Computed values

## Ca2Au2Zn [Immm]
r²SCAN results
electronic density of states N(E_F) with SO coupling: 0.40 per eV per atom